With r2SCAN+rVV10, we obtain for Ac2Pb2O7 [P21] a magnetization M of 0.00 μB/atom. With r2SCAN, we obtain for Pt6LaSrP2 [P4/nmm] a magnetization M of 0.00 μB/atom.